* α-cristobalite SiO2(101) with 4.9 single silanols per nm², surface O atom (bonded to Si, and to Mo of the adsorbate; 0.1 Å above the adsorbate-free surface's top heavy atom) beside the adsorbed product of the step O-MoOCl3* + H2O → O-MoOCl2(OH)* + HCl (earlier: MoOCl4 binds at O-H and loses Cl as HCl), coverage 0.61 per nm²: HSE06 ΔSCF on r2SCAN+rVV10 geometries (remark: its lab check passed, but had no case like this; the product may have lower forms) core-level O 1s binding energy (from the vacuum level of the adsorbate-free surface, calibrated to one measured line) 537.42 eV, core-level O 1s binding-energy shift (relative to the substrate's own line) -0.53 eV